{"formula": "HfPt6Cu", "sg": "P4/mmm", "case": "neutral Cu vacancy, 32-atom cell, from the pure elements", "xc": "SOGGA", "remark": "doubtful: it includes the strain energy of another functional's geometry", "E_form [eV]": 1.52}
{"formula": "BaPtZnIn", "sg": "R3m", "case": "(11-20) surface, 6.7 Å film", "xc": "HISS+SOC", "remark": "doubtful: it includes the strain energy of another functional's geometry", "surface energy σ [J/m²]": 0.73}
{"formula": "Ti4P3", "sg": "No. 220", "case": "V_P[0], 28-site supercell", "xc": "GGA-PBEsol", "density of states N(E) averaged over approximately EF ± 0.4 eV [states/eV per atom]": 0.634}
{"formula": "Ru2NiCuAl4", "sg": "I4mm", "case": "(100) surface, 6.0 Å film", "xc": "HSE", "density of states N(E) averaged over approximately EF ± 0.2 eV [states/eV per atom]": 0.412}
{"formula": "Mn2Fe3Ni7", "sg": "No. 22", "xc": "r²SCAN", "lattice constant a [Å]": 4.974, "b lattice parameter [Å]": 7.351, "c-axis lattice parameter [Å]": 15.00}
{"formula": "Ba2SrUO6", "sg": "No. 148", "xc": "GGA-PBEsol", "theoretical largest energy gap near the Fermi level [eV]": 2.338, "theoretical E_gap (HOMO-LUMO) [eV]": 2.338}
{"formula": "CaPt2In", "sg": "No. 194", "case": "(10-10) slab, 3.9 Å thick", "xc": "HSE", "remark": "doubtful: it includes the strain energy of another functional's geometry", "surface energy σ [J/m²]": 1.28}
{"formula": "Sc5Rh6Ga", "sg": "No. 71", "xc": "MACE-MPA-0 (machine-learned potential)", "remark": "without LO-TO splitting", "highest-frequency Γ mode without LO–TO splitting [cm⁻¹]": 267}
{"formula": "CdHgZnTe3", "sg": "No. 156", "case": "(11-20) slab, 4.5 Å thick", "xc": "HSE06@PBE", "theoretical bandgap [eV]": 2.49}
{"formula": "SrUO4", "sg": "R-3m", "case": "(11-20) surface, 5.8 Å film", "xc": "r2SCAN+D3(BJ)-ATM", "surface energy σ [J/m²]": 1.12}
{"formula": "LaAg9Zn3", "sg": "No. 2", "xc": "HSE", "density of states N(E) averaged over approximately EF ± 0.4 eV [states/eV per atom]": 0.342}
{"formula": "Sr2MnS2F2", "sg": "P-4m2", "xc": "GGA-PBEsol", "max. atomic spin moment ms [Bohr magnetons]": 3.811}
{"formula": "FeCo7Pt8", "sg": "No. 12", "case": "Ni_Pt (site 4 of 4), substituted fraction x = 1/24", "xc": "r²SCAN", "density of states N(E) averaged over approximately EF ± 0.4 eV [states/eV per atom]": 0.758, "electron spin polarization in an energy window around EF [%]": -58.06, "net spin magnetic moment per cell [Bohr magnetons]": 61.3, "max. atomic spin moment ms [Bohr magnetons]": 3.277}
{"formula": "Y6PAs5", "sg": "No. 12", "case": "Sr_Y (site 1 of 2), substituted fraction x = 1/18", "xc": "r²SCAN", "density of states N(E) averaged over approximately EF ± 0.4 eV [states/eV per atom]": 0.141}
{"formula": "ZrNbMn4", "sg": "No. 164", "case": "(10-10) slab, 4.2 Å thick", "xc": "PET-OMat-S (machine-learned potential)", "surface energy σ [J/m²]": 2.44}
{"formula": "TaPtZn2", "sg": "No. 99", "case": "(110) slab, 8.0 Å thick", "xc": "HSE", "density of states N(E) averaged over approximately EF ± 0.2 eV [states/eV per atom]": 0.405}